Calculated properties

According to r2SCAN with HSE06's opening, a-SiO$_{2}$/largely crystalline HfO$_{2}$ with a mixed YbO_x–BaO_x layer (75% Yb, 25% Ba) (remark: a learned potential made the glass; 4f levels left out) has a theoretical slab energy gap (E$_{c}$ − E$_{v}$) of 4.801 eV.